Crystal; Symmetry; Case; Method; Result
tetragonal Cs2PoI6; I4/m; +4.5% biaxial strain in the (001) plane, other dimensions held; PET-MAD-S 1.6 (machine-learned potential); "strain energy Es 11.92 meV per atom; mean in-plane stress (negative in compression) 0.738 GPa"
Ti2PdNi3Al2; P-4m2; +1.5% shear strain between [001] and [100]; PET-OMat-S (machine-learned potential); "strain energy Es 0.744 meV per atom; tangential stress 1.186 GPa"
monoclinic Cu2InGaSe2Te2; C2; -3% biaxial strain in the (001) plane; PET-OMAD-S (machine-learned potential); "strain energy Es 13.81 meV per atom; mean in-plane stress (negative in compression) -2.963 GPa"
Sr2PtH4; I4/mmm; +2% biaxial strain in the (001) plane; r²SCAN; "strain energy Es 3.409 meV per atom; mean in-plane stress (negative in compression) 1.808 GPa"